DFT results

Crystal	Space group	System	Functional	Remark	Formation energy [eV]
AlPt₆Ba₂P	R3̄m, rhombohedral	neutral Al-on-Pt antisite, 30-atom supercell, referenced to the pure elements	PET-MAD-S 1.6 (machine-learned potential)	-	0.1
Pb₂BaI₆	R3̄m, rhombohedral	neutral vacancy on the Ba sublattice, 36-atom supercell, referenced to the pure elements	MACE-MPA-0+D3(BJ) (machine-learned potential)	-	6.8
Ca2HfZrSb4	P2/m	neutral Hf-on-Zr antisite, 32-atom cell, from the pure elements	HSE06 hybrid DFT	doubtful: it includes the strain energy of another functional's geometry	0.3
MgZr3Pt2PdAl2	Cm	neutral Mg-on-Pt antisite, 27-atom cell, from the pure elements	DFT (PBEsol)	-	3.0
Ga₄In₃As₂Sb₅	P1, triclinic	neutral vacancy on the Sb sublattice (site 3 of 5), 28-atom supercell, referenced to the pure elements	r2SCAN meta-GGA	-	3.1
Pd7InSb2As2	C2/m	neutral Pd vacancy (6-fold site), 48-atom cell, from the pure elements	r2SCAN+D3(BJ)	doubtful: it includes the strain energy of another functional's geometry	1.6
In5AlPSb5	P1	neutral O interstitial, 36-atom cell, from the pure elements	r2SCAN meta-GGA	-	-2.3
ordered NbSe₁.₅Te₀.₅	P6̄m2, hexagonal	neutral Te-on-Se antisite (site 1 of 3), 36-atom supercell, referenced to the pure elements	rVV10	-	0.7
AgNi₃Co₄	P2/m, monoclinic	neutral vacancy on the Co sublattice (next to 4 Ag, 6 Co and 2 Ni), 32-atom supercell, referenced to the pure elements	r2SCAN meta-GGA	-	0.6
SnZnGe2O6	R3	neutral O vacancy (2-fold site), 40-atom cell, from the pure elements	SevenNet-l3i5 (machine-learned potential)	doubtful: a label or description may not fit the structure that was computed	1.2
WSnS4	P-3m1	neutral Sn vacancy, 48-atom cell, from the pure elements	DFT (PBEsol)	doubtful: it includes the strain energy of another functional's geometry	2.7
TaRh7	Fm-3m	neutral Ta-on-Rh antisite (next to 12 Rh), 32-atom cell, Rh-rich	MACE-MPA-0 (machine-learned potential)	-	-0.3
GaSc₂Y₃N₆	Cm, monoclinic	neutral Sc-on-Y antisite (site 2 of 3), 36-atom supercell, referenced to the pure elements	WC	doubtful: it includes the strain energy of another functional's geometry	-0.1
Zr4GaSi	I422	neutral Zr vacancy, 24-atom cell, from the pure elements	PET-OMAD-S (machine-learned potential)	-	3.3
Mg3AgZn8	P3m1	neutral Mg vacancy (next to 4 Mg and 12 Zn), 36-atom cell, from the pure elements	BEEF-vdW	-	0.9
AgRh₃Ba₈	R3̄m, rhombohedral	neutral vacancy on the Rh sublattice, 24-atom supercell, referenced to the pure elements	DFT (PBEsol)	-	0.1
Pt₂Sn₂TiSe₁₀	-	neutral vacancy on the Se sublattice (next to 1 Sn and 2 Ti) in a sheet, 30-atom supercell, referenced to the pure elements	HSE06 hybrid DFT	doubtful: it includes the strain energy of another functional's geometry	1.9
AlGa₂In₃Sb₆	P2, monoclinic	neutral vacancy on the In sublattice (site 1 of 2), 24-atom supercell, referenced to the pure elements	DFT (PBEsol)	-	2.2
Au₄SrSb	F4̄3m, cubic	neutral Sb-on-Au antisite, 24-atom supercell, referenced to the pure elements	MACE-MPA-0 (machine-learned potential)	-	0.5
PtRb₃H₅	P4/mbm, tetragonal	neutral vacancy on the Rb sublattice (8-fold site), 36-atom supercell, referenced to the pure elements	vdW-DF-cx	doubtful: it includes the strain energy of another functional's geometry	3.5
InSb₃S₂Te₄	P1, triclinic	neutral vacancy on the Te sublattice (next to 1 S, 3 Sb and 2 Te), 30-atom supercell, referenced to the pure elements	optB86b-vdW	doubtful: it includes the strain energy of another functional's geometry	1.3
ordered GaTe₀.₅S₀.₅	Cm, monoclinic	neutral vacancy on the Ga sublattice (site 1 of 6), 36-atom supercell, referenced to the pure elements	rMS-RPBEl	doubtful: it includes the strain energy of another functional's geometry	2.2
Al₂PdPtZr₂	P6̄m2, hexagonal	neutral vacancy on the Zr sublattice, 36-atom supercell, referenced to the pure elements	r2SCAN meta-GGA	-	1.9
Au₄RhBa₈	R3̄m, rhombohedral	neutral vacancy on the Ba sublattice (3-fold site), 26-atom supercell, referenced to the pure elements	r2SCAN meta-GGA	-	1.5
CuZn2WO6	P1	neutral Zn vacancy (5-fold site), 30-atom cell, from the pure elements	DFT (PBEsol)	-	3.4
ordered Ba₀.₂₅Ca₀.₇₅Al₂	P3m1, trigonal	neutral vacancy on the Ca sublattice (next to 12 Al and 4 Ca), 36-atom supercell, referenced to the pure elements	SG4	doubtful: it includes the strain energy of another functional's geometry	2.3
Ga₂SrTe₄	Cccm, orthorhombic	neutral vacancy on the Sr sublattice, 28-atom supercell, referenced to the pure elements	DFT (PBEsol)	-	5.3
ZrY₂CaP₄	P2/m, monoclinic	neutral vacancy on the Y sublattice (site 1 of 2), 32-atom supercell, referenced to the pure elements	HSE06 hybrid DFT	doubtful: it includes the strain energy of another functional's geometry	7.3
Pd₂PtBa₄	I4̄2d, tetragonal	neutral Pd-on-Pt antisite, 28-atom supercell, referenced to the pure elements	DFT (PBEsol)	-	0.5
NiPd₉Fe₂	P4/mmm, tetragonal	neutral vacancy on the Ni sublattice, 48-atom supercell, referenced to the pure elements	SevenNet-l3i5 (machine-learned potential)	-	0.7
Bi₂Ca₄O	I4/mmm, tetragonal	neutral vacancy on the Ca sublattice (10-fold site), 35-atom supercell, referenced to the pure elements	DFT (PBEsol)	-	3.5
ReMo₂TaSe₈	Pmm2, orthorhombic	neutral vacancy on the Mo sublattice (site 1 of 2), 24-atom supercell, referenced to the pure elements	MS-B86bl	doubtful: it includes the strain energy of another functional's geometry	4.1